{"compound": "SrMg3In2", "space_group": "C2/m", "method": "DFT (r2SCAN)", "small-sphere absorption in water over the 400–700 nm range [μm²/μm³]": 14, "small-sphere absorption in water over the 700–1350 nm range [μm²/μm³]": 4.8}